DFT results

NbMoS3Se (Cm), sheet, 2 layers by PBE+D3(BJ) -> mean NN distance 2.438 angstrom, thickness excluding van der Waals radii 9.268 angstrom, average interlayer spacing 5.986 angstrom